GaAs (gallium(III) arsenide), sodium substitutional on gallium (Na(Ga)), charge -1, spin 1/2, about C3v symmetry, nucleus: As with 3 Ga at 2.44 Å and 1 Na at 2.68 Å, with the most spin
functional: DFT-HSE06
remark: the isotropic part lacks core polarization; in a test radical the isotropic part was over 25% off the all-electron value
isotropic ⁷⁵As hyperfine coupling a: 72.5 MHz
axial ⁷⁵As hyperfine coupling b (A∥ = a + 2b): 197 MHz

GaN (gallium(III) nitride), arsenic–magnesium complex (As(N)–Mg(Ga)), charge 0, spin 1/2, about C3v symmetry, nucleus: As with 3 Ga at 2.28 to 2.29 Å and 1 Mg at 2.52 Å, part of the defect and with the most spin
functional: DFT-HSE06
remark: the isotropic part lacks core polarization; in a test radical the isotropic part was over 25% off the all-electron value
isotropic ⁷⁵As hyperfine coupling a: 112 MHz
axial ⁷⁵As hyperfine coupling b (A∥ = a + 2b): 209 MHz